SiO2 on the polar faces of 4H-SiC, Si atom (bonded to 4 C at 1.81 to 1.90 Å; bonded to the added C; 5.8 Å into the 4H-SiC from the interface at the Si face (0001) of 4H-SiC) at interstitial C (charge -2; 6.6 Å into the 4H-SiC from the interface at the Si face (0001) of 4H-SiC) in a stack
functional: r²SCAN ΔSCF on HSE06 geometries
remark: atoms' shifts narrowly missed their lab check; one small model of the interface; the frozen core made Si's shifts 12% too large in test molecules
core-level Si 2p binding-energy shift (relative to the mean line inside the 4H-SiC without the defect): -1.09 eV

SiO$_2$ on Si(001) under 1.5% in-plane biaxial tension, Si atom (bonded to 1 O at 1.66 Å and 3 Si at 2.34 to 2.39 Å; 2.4 Å from the defect's centre; 3.5 Å into the Si from the interface) at a Si vacancy (charge +2; 2.1 Å into the Si from the interface) in a stack
functional: PBEsol ΔSCF on HSE06 geometries
remark: atoms' shifts narrowly missed their lab check; one small model of the interface; atoms move off their sites; the frozen core made Si's shifts 12% too large in test molecules
core-level Si 2p binding-energy shift (relative to the mean line inside the Si without the defect): 1.33 eV
initial-state part of the Si 2p shift (relative to the mean line inside the Si without the defect): 1.19 eV
final-state (screening) part of the Si 2p shift (relative to the mean line inside the Si without the defect): 0.14 eV